Simulation summary

- Ba2UMnS6 [Fm-3m, cubic], under uniaxial strain of +1% in the [110] direction: r2SCAN+SOC net magnetization 0.49 Bohr magnetons per atom
- W2Mo2S2Te5Se [Cm, monoclinic], -1.5% (001) biaxial strain: HSE06+D3 unit-cell parameter a 11.46 Å, b 6.632 Å, unit-cell edge length c 8.188 Å, mass density 8.220 g cm⁻³, mean nearest-neighbour distance 2.520 Å, minimum first-shell distance around W 2.390 Å
- TlCu2InCl6 [R-3, rhombohedral]: PET-OMat-S (machine-learned potential) cell volume per atom 28.7 Å³/atom
- Cr4CoGaS8 [F-43m]: PBEsol (remark: doubtful) unit-cell parameter a 9.709 Å, mass density 4.305 g cm⁻³, mean nearest-neighbour distance 2.256 Å
- SbS [P6_3/mmc, hexagonal]: LDA calculated band-gap energy 0.00 eV
- Sc5HfN6 [C2/m, monoclinic], under uniaxial strain of -1% in the [100] direction: r2SCAN calculated band-gap energy 0.00 eV
- ZrPtS4 [P2/m, monoclinic]: rev-vdW-DF2 calculated band-gap energy 0.58 eV
- TaTi3C2Si2 [Pmm2, orthorhombic]: PBEsol cell volume per atom 13.5 Å³/atom